Simulation summary

Calculations on orthorhombic Ca₁₂Sn₂SiGeO₄ in No. 25 with r2SCAN yield an alloy formation enthalpy from the Pmma parent compounds Ca₆SnGeO₂ and Ca₆SnSiO₂ of -0.003 meV per atom.